Calculated properties

dimerized Si(100) (2×1) with a single Cl chemisorbed on every dimer atom, one impact of a neutral 25 eV Ar atom, incident along the normal, on a line that passes 0.51 Å from Cl 1.9 Å above the top and 0.27 Å from Si at the top, slab at 0 K, depths below the host's highest atom, negative above it
functional: r2SCAN molecular dynamics
remark: one trajectory, not a mean
potential energy change at 284 fs: 12.60 eV
potential energy change at 452 fs: 11.18 eV

an isolated pair of neutral Cu and Pb atoms, lowest electronic state found, spin-unrestricted
functional: scalar-relativistic r2SCAN
N↑ − N↓ at 1.5 Å separation: 3
N↑ − N↓ at 1.6 Å separation: 1
N↑ − N↓ at 1.8 Å separation: 1
N↑ − N↓ at 2 Å separation: 1
N↑ − N↓ at 2.2 Å separation: 1

non-crystalline Ga2O3, Ga atom (bonded to 5 O at 1.87 to 1.96 Å) (the lower in coupling of 2 such), non-defective cell, melt-quench realization 3
functional: r2SCAN
remark: such values missed their lab check; a learned potential made the glass
gallium-71 quadrupolar coupling C_Q: -11.7 MHz
asymmetry ηQ of the quadrupole coupling tensor: 0.55

reaction SiClI2* → SiI2* + Cl* on Si-terminated ZrSi2(021) (axes c < a < b)
functional: harmonic transition-state theory on optB88-vdW//rev-vdW-DF2
remark: the same calculation in rev-vdW-DF2 missed its lab check on barriers; the saddle has no imaginary mode on a rigid slab; the surface itself rearranges; the saddle is mainly another motion than the bond's breaking
log₁₀ of the forward rate constant kf (s⁻¹) at 200 °C: 7.5
log₁₀ of the forward rate constant kf (s⁻¹) at 300 °C: 8.3
log₁₀ of the forward rate constant kf (s⁻¹) at 400 °C: 8.9
log₁₀(k_−1/s⁻¹), reverse step, per site with θ = 1 for each reacting adsorbate, T = 300 °C: 2.5